CaSc2O4 (Pnma) / G₀W₀@r²SCAN, before the exciton / calculated Eg (G0W0, no excitonic correction) 6.08 eV
monoclinic YAsO3 (No. 11) / G₀W₀@r²SCAN, before the exciton / calculated Eg (G0W0, no excitonic correction) 4.47 eV
rhombohedral Na3Ag3W2O6F6 (No. 148) / G₀W₀@r²SCAN, before the exciton / calculated Eg (G0W0, no excitonic correction) 4.30 eV
orthorhombic Mg2HgS3 (No. 43) / G₀W₀@r²SCAN, before the exciton / calculated Eg (G0W0, no excitonic correction) 3.30 eV